{"formula": "C54 TiSi2", "sg": "Fddd", "case": "(100) surface, 3.6 Å film", "xc": "PBEsol", "surface energy [J/m2]": 2.18}
{"formula": "rocksalt TiN", "case": "(001) surface, thickness t = 10.6 Å", "xc": "PBE", "surface energy [J/m2]": 1.23}
{"formula": "MoAlB MAB phase", "case": "(001) surface, thickness t = 7.7 Å", "xc": "vdW-DF", "remark": "doubtful: it includes the strain energy of another functional's geometry", "surface energy [J/m2]": 2.60}
{"formula": "TlSe-type TlInTe₂", "case": "(101) surface, thickness t = 5.4 Å", "xc": "PW91", "remark": "doubtful: it includes the strain energy of another functional's geometry", "surface energy [J/m2]": 0.21}
{"formula": "cuprite Cu₂O", "case": "(111) surface, thickness t = 7.2 Å", "xc": "rigid-ion Morse (force field)", "surface energy [J/m2]": 0.73}
{"formula": "Al₂Cu", "sg": "P3̄m1", "case": "(0001) surface, thickness t = 6.2 Å", "xc": "PET-MAD-S 1.6 (machine-learned potential)", "surface energy [J/m2]": 1.02}
{"formula": "lautite (CuAsS)", "sg": "Pnma", "case": "(010) surface, thickness t = 7.7 Å", "xc": "PET-MAD-S 1.6 (machine-learned potential)", "surface energy [J/m2]": 0.50}
{"formula": "TiMoN2", "sg": "P-3m1", "case": "(10-10) surface, 12.3 Å film", "xc": "PBE", "remark": "doubtful: it includes the strain energy of another functional's geometry", "surface energy [J/m2]": 1.45}
{"formula": "L12 TiCo₃", "sg": "Pm3̄m", "case": "(111) surface, thickness t = 6.1 Å", "xc": "PBEsol", "surface energy [J/m2]": 2.64}
{"formula": "TiGe₂O₆", "sg": "C2", "case": "(001) surface, thickness t = 11.6 Å", "xc": "revPBE", "remark": "doubtful: it includes the strain energy of another functional's geometry", "surface energy [J/m2]": 0.77}
{"formula": "brookite (TiO₂)", "case": "(010) surface, thickness t = 9.2 Å", "xc": "PBEsol", "surface energy [J/m2]": 1.00, "experiment": "TiO2 (brookite, Pbca): mean surface energy 1 J/m² (calorimetry)"}
{"formula": "WZ InP", "case": "(101̄0) surface, thickness t = 10.8 Å", "xc": "r2SCAN", "surface energy [J/m2]": 0.63, "experiment": "InP (F-43m): surface energy 0.86 J/m² ((110) face, fracture surface energy)"}